compound; symmetry; theory; remark; photon energy at which the direct absorption coefficient reaches 1 μm⁻¹ [eV]; computed excess of the optical onset over the energy gap [eV]; photon energy at which the direct absorption coefficient reaches 10 μm⁻¹ [eV]; coefficient of direct absorption for 589 nm light [per μm]; theoretical maximum power conversion efficiency of a 0.5 μm thick solar cell from direct absorption [%]
C₁₅H₁₂N₄; #2; r²SCAN+rVV10 shifted to the HSE06 gap; -; 4.62; 0.13; 4.86; 0.00; 0.0
NaLi2TlI4; I-42m; r²SCAN shifted to the HSE06 gap with spin–orbit coupling; -; 3.72; 0.30; 3.73; 0.00; 0.4
CsAcH₂F₆; #15; r²SCAN shifted to the HSE06 gap; -; 8.88; 0.17; 10.36; 0.00; 0.0
ZnCr₂P₂O₈; #15; r²SCAN+U shifted to the HSE06 gap; -; 4.84; 1.43; 6.56; 0.00; 0.1
RbAuS3; C2/c; r²SCAN+rVV10 shifted to the HSE06 gap; -; 2.98; 0.21; 3.14; 0.00; 4.5
Rb3Li2UBr9; P-3m1; r²SCAN+U shifted to the HSE06 gap; -; 3.72; 0.83; 5.07; 0.00; 1.3
Er₂HoRb₃O₆; #12; r²SCAN shifted to the HSE06 gap; 4f levels left out; 5.32; 0.20; 5.61; 0.00; 0.0
manganese gallate; #12; r²SCAN+U shifted to the HSE06 gap; -; 3.99; 0.93; 5.29; 0.00; 0.4
Rh₂Rb₃H₉; #194; r²SCAN shifted to the HSE06 gap; -; 3.67; 0.12; 5.12; 0.00; 0.6
PbZrO3; Pba2; r²SCAN shifted to the HSE06 gap; -; 4.12; 0.02; 4.77; 0.00; 0.0
BaAlH4I; C2/m; r²SCAN shifted to the HSE06 gap; -; 4.73; 0.68; 5.08; 0.00; 0.0
Y2As4O9; P-1; r²SCAN shifted to the HSE06 gap; -; 4.55; 0.17; 5.04; 0.00; 0.0